Calculated properties

a-Si0.6Al0.4OxNy (N/(N+O) = 0.33) was studied in r2SCAN with HSE06's shift (remark: a learned potential made the glass), where its calculated Tauc gap energy ET equals 5.44 eV and its refractive index at 633 nm equals 1.739.

Within r2SCAN with HSE06's shift, a-SiO2-MgO-B2O3 (30.4 mol% MgO and 4.7 mol% B2O3, balance SiO2) (remark: a learned potential made the glass) is found to have a calculated Tauc gap energy ET of 6.54 eV and a refractive index at 633 nm of 1.548.

a-Ta2O5-Bi2O3-TiO2-ZrO2 (24.1 mol% Ta2O5, 22.7 mol% ZrO2 and 17.7 mol% Bi2O3, balance TiO2) was studied in r2SCAN with HSE06's shift (remark: a learned potential made the glass), where its calculated Tauc gap energy ET equals 4.03 eV and its refractive index at 633 nm equals 2.276.

Within r2SCAN with HSE06's shift, amorphous Si90Al10 oxynitride with 85% N (remark: a learned potential made the glass) is found to have a calculated Tauc gap energy ET of 4.54 eV and a refractive index at 633 nm of 1.953.

a-Si0.35Y0.34Al0.31OxNy (N/(N+O) = 0.2) was studied in r2SCAN with HSE06's shift (remark: a learned potential made the glass), where its calculated Tauc gap energy ET equals 5.12 eV and its refractive index at 633 nm equals 1.841.

Within r2SCAN with HSE06's shift, a-Hf0.5Ti0.42Zr0.08O2 (remark: a learned potential made the glass) is found to have a calculated Tauc gap energy ET of 4.32 eV and a refractive index at 633 nm of 2.202.

a-Ge17S50Te33 was studied in r2SCAN with HSE06's shift (remark: a learned potential made the glass; this method failed a lab check: Tauc gap, between like materials), where its calculated Tauc gap energy ET equals 1.14 eV.

a-As5S50Te45 was studied in r2SCAN with HSE06's shift (remark: a learned potential made the glass; this method failed a lab check: Tauc gap, between like materials), where its calculated Tauc gap energy ET equals 0.705 eV.

Within r2SCAN with HSE06's shift, a-Si0.86Mg0.14OxNy (N/(N+O) = 0.2) (remark: a learned potential made the glass) is found to have a calculated Tauc gap energy ET of 5.93 eV and a refractive index at 633 nm of 1.612.

amorphous Ge40S45Te10Se5 was studied in r2SCAN with HSE06's shift (remark: a learned potential made the glass; this method failed a lab check: Tauc gap, between like materials), where its calculated Tauc gap energy ET equals 1.39 eV.

Within r2SCAN with HSE06's shift, a-Si0.79P0.21O2.105 (remark: a learned potential made the glass) is found to have a calculated Tauc gap energy ET of 7.88 eV and a refractive index at 633 nm of 1.495.

Within r2SCAN with HSE06's shift, amorphous Ge24Sb20Se56 (remark: a learned potential made the glass; this method failed a lab check: Tauc gap, between like materials) is found to have a calculated Tauc gap energy ET of 1.17 eV.

a-Ge23Se77 was studied in r2SCAN with HSE06's shift (remark: a learned potential made the glass; this method failed a lab check: Tauc gap, between like materials), where its calculated Tauc gap energy ET equals 1.75 eV.

Within r2SCAN with HSE06's shift, amorphous P2O5-doped SiO2 (14.3 mol% P2O5) (remark: a learned potential made the glass) is found to have a calculated Tauc gap energy ET of 7.96 eV and a refractive index at 633 nm of 1.470.

Within r2SCAN with HSE06's shift, amorphous Lu50Ta32Hf18 oxide (remark: a learned potential made the glass) is found to have a calculated Tauc gap energy ET of 5.00 eV and a refractive index at 633 nm of 2.035.

a-TiO2-Ta2O5-ZrO2 (29.4 mol% ZrO2 and 17.6 mol% Ta2O5, balance TiO2) was studied in r2SCAN with HSE06's shift (remark: a learned potential made the glass), where its calculated Tauc gap energy ET equals 4.31 eV and its refractive index at 633 nm equals 2.258.